Computed values

We ran CCSD(T)//ωB97X-D3(BJ) on the gas-phase dissociative ionization e⁻ + SnMe3(vinyl) → SnMe3⁺ + C2H3 + 2 e⁻ (remark: not checked against measurements) and found that its 0 K thermochemical threshold energy is 9.73 eV.

When electron-impact polar dissociation of Co(O₂CH) gas to O₂CH⁻ + Co⁺ is calculated with ωB97M-V//ωB97X-D3(BJ) (remark: not checked against measurements; the double hybrid and the other functionals disagree), the 0 K thermochemical threshold energy is 7.95 eV.

We ran PBE0-D3(BJ)//ωB97X-D3(BJ) on the gas-phase dissociative ionization e⁻ + TiCpF3 → TiCpF2⁺ + F + 2 e⁻ (remark: not checked against measurements) and found that its 0 K thermochemical threshold energy is 12.90 eV.

We ran ωB97M-V//ωB97X-D3(BJ) on the gas-phase dissociative ionization e⁻ + WO2Me → WO2 + CH3⁺ + 2 e⁻ (remark: not checked against measurements; spin-contaminated) and found that its 0 K thermochemical threshold energy is 13.15 eV.